DFT results

Q: What does r²SCAN+rVV10 with independent particles and r²SCAN+rVV10's gap, where absorption reaches 1 per μm give for the potassium copper tantalum sulfide KCu2TaS4 [P2] (gap: own, wavelength: 589, thickness: 500) (remark: by direct transitions alone, 0.24 eV above the indirect gap)?
A: The photon energy at α = 1 × 10⁴ cm⁻¹ is 2.50 eV.

Q: What does r²SCAN+D4 give for lithium hexachloroniobate [R-3]?
A: The magnetic moment is 0.00 μB/atom.

Task: estimate the DFT-r2SCAN result for zinc(II) chloride [Pna2_1].
Answer: r2SCAN-calculated ε_inf 2.98

Q: What does r²SCAN+D4 give for RhTe3 [C2/m]?
A: The heat of formation is -0.33 eV/atom.

Task: estimate the DFT-r2SCAN result for rhombohedral sodium hexafluoroarsenate(V).
Answer: volume 13.8 Å3/atom

Task: estimate the r²SCAN+rVV10 result for alpha-BiLi.
Answer: ωp,mid/ωp,max (principal values) 1

Task: estimate the DFT-r2SCAN result for K2BaW2O8 [R-3m].
Answer: volume 17.3 Å3/atom

Task: estimate the DFT-HSE06 result for delafossite TaAgN2.
Answer: calculated bandgap energy 1.77 eV